{"formula": "C", "sg": "Fd-3m", "case": "B–S complex (B_C–S_C), charge 0, spin 1/2, about Cs symmetry, nucleus: C with 4 C at 1.53 to 1.56 Å, 2.98 Å from the atom with the most spin, mean of 2 alike", "xc": "DD-PBE0 on HSE06 geometries", "A_iso(¹³C) [MHz]": 28.7, "dipolar ¹³C hyperfine coupling constant T (A∥ = a_iso + 2T) [MHz]": 0.80, "net spin within the atom's Voronoi cell [electrons]": 0.007}
{"formula": "3C-SiC", "sg": "F-43m", "case": "Si on C's site, 3C polytype, charge +1, spin 1/2, about Cs symmetry, nucleus: C with 4 Si at 1.88 to 1.90 Å, 3.1 Å from the atom with the most spin, mean of 2 alike", "xc": "DD-PBE0 on HSE06 geometries", "A_iso(¹³C) [MHz]": 6.12, "dipolar ¹³C hyperfine coupling constant T (A∥ = a_iso + 2T) [MHz]": 5.17, "net spin within the atom's Voronoi cell [electrons]": 0.047}